{"formula": "IrPt2NiAl4", "sg": "#25", "case": "point defect Cd_Al (next to 6 Al, 2 Ir and 6 Pt), 12.5% Cd doping", "xc": "DFT-PBEsol", "cell length a [angstrom]": 2.941, "unit-cell edge length b [angstrom]": 4.328, "cell parameter along the c axis [angstrom]": 8.785, "mean dopant-site bond length (CN = 14) [angstrom]": 2.875, "per-atom volume change ΔV/V0 [%]": 3.463}
{"formula": "TaCo2Al", "sg": "#123", "xc": "DFT-PBE", "cell length a [angstrom]": 4.212, "cell parameter along the c axis [angstrom]": 2.990, "mass per unit volume [g/cc]": 10.20, "mean nearest-neighbor separation [angstrom]": 2.583, "average distance between Al and its 12 nearest neighbours [angstrom]": 2.715}